First-principles data

Q: What does r2SCAN give for Al substituting for In, with H added, near the a-Al2O3/a-In3GaZn2O8 interface (z = 0.1 Å into amorphous Al2O3, with z = 0 at interface 1) (remark: one site in one model; includes a wider rearrangement of the stack; not checked against measurements)?
A: The Eb(H) at constant q = +1 (vs. free H atom, Eb > 0 means bound) is 4.70 eV, the binding energy of H relative to a free H atom (positive if bound), Fermi level at the VBM of amorphous In3GaZn2O8 is 4.61 eV, the binding energy of H relative to a free H atom (positive if bound), Fermi level at midgap of amorphous In3GaZn2O8 is 4.12 eV and the hydrogen binding energy (positive when bound, relative to the free atom) for EF at the bottom of the conduction band of amorphous In3GaZn2O8 is 3.53 eV.

Task: estimate the HSE06 result for V_O–H complex near the a-Al2O3/a-InGaZn4O7 interface (z = 0.2 Å into amorphous InGaZn4O7, with z = 0 at interface 2) (remark: one site in one model; a lower structure may be missing; the passivant doesn't stay bonded at the defect; includes a wider rearrangement of the stack; not checked against measurements).
Answer: binding energy of H relative to a free H atom (positive if bound), Fermi level at the VBM of amorphous InGaZn4O7 5.65 eV and binding energy of H relative to a free H atom (positive if bound), Fermi level at midgap of amorphous InGaZn4O7 4.42 eV